Calculated properties

The reaction O-Mn(C5H5)* + NH3 → O-Mn(NH2)* + CpH (co-reactant's ligand exchange; following O-H* + MnCp2 → O-Mn(C5H5)* + CpH; the grafted Mn is bonded to one O and one OH of the surface) on hydroxylated α-cristobalite SiO2(101) with 4.9 single silanols per nm² (surface cell area 1.63 nm²) was studied in transition-state theory on ωB97M-V//r2SCAN+rVV10 (remark: r2SCAN+rVV10 missed its lab check on barriers; the products lie above the transition state; the reference surface isn't in its lowest form), where its log10 of the rate of crossing the barrier in s⁻¹ (from the gas at 1 Torr, per free site, 200 °C) equals -3.4, its log10 of the rate of crossing the barrier in s⁻¹ (from the gas at 1 Torr, per free site, 300 °C) equals -2.4, its log10 of the rate of crossing the barrier in s⁻¹ (from the gas at 1 Torr, per free site, 400 °C) equals -1.7, its log10 of the rate constant of crossing the barrier in s⁻¹ (from the adsorbed state, 100 °C) equals -7.4, its log10 of the rate constant of crossing the barrier in s⁻¹ (from the adsorbed state, 200 °C) equals -3.3 and its log10 of the rate constant of crossing the barrier in s⁻¹ (from the adsorbed state, 300 °C) equals -0.6.